DFT results

## reaction Ru(EtCp)2* + O* → Ru(cyclo[C(CHCH3)CHCHCHCH])(EtCp)* + OH* on Ru(0001)
harmonic transition-state theory on optB88-vdW//rev-vdW-DF2 results
remark: the same calculation in rev-vdW-DF2 missed its lab check on barriers; an adsorbate's ring lies on the surface, and has nearly left its metal; no saddle, and the path may rise further
log10 of the reverse rate coefficient in s⁻¹ per surface site at 300 °C, for unit coverages of the reacting species: -9.4